1. ordered Ba3Sn0.5Ge0.5O (space group Fm-3m): PBEsol calculated density 5.590 g/cm^3, nearest-neighbor distance averaged over all atoms 2.912 Å, a 10.76 Å, average distance d_avg from Sn to the 12 nearest atoms 3.803 Å, average distance d_avg from Ge to the 12 nearest atoms 3.803 Å
2. CrPd9Au2 (space group P4/mmm), In substituting for Au (In(Au)), 1 in 4: AM05 (remark: not the ground state) spin polarization around the Fermi energy 21.66 %, highest spin magnetic moment among all atomic sites 3.031 μ_B